Q: What does r²SCAN give for Mn2Co3Sn (Cmmm)?
A: The electronic DOS in a window of about ±0.2 eV centered on the Fermi energy is 0.659 states/eV per atom, the spin polarization near the Fermi level is 32.43 % and the highest spin magnetic moment among all atomic sites is 3.327 Bohr magnetons.